Calculated properties

As₂Sc₃Te (P3̄m1); r2SCAN+rVV10; magnetic moment 0.00 μ_B/atom
zinc thallium phosphide (ZnTlP) (P6₃/mmc); r2SCAN+rVV10; magnetic moment 0.00 μ_B/atom
RbAsS2 (Cc); rev-vdW-DF2; magnetic moment 0.00 μ_B/atom
actinium gallium nitride (Ac₃GaN) (Pnma); DFT (r2SCAN); magnetic moment 0.00 μ_B/atom
GaMg₂O₆Sb (R3); hybrid DFT (HSE06); magnetic moment 0.00 μ_B/atom
As₅CuGeSi₂Zn (P1); hybrid DFT (HSE06); magnetic moment 0.00 μ_B/atom
Cs₄F₂₄SbTa₃ (R3̄); DFT (r2SCAN); magnetic moment 0.00 μ_B/atom
InSiH2Cl (P21/m); r2SCAN+rVV10; magnetic moment 0.00 μ_B/atom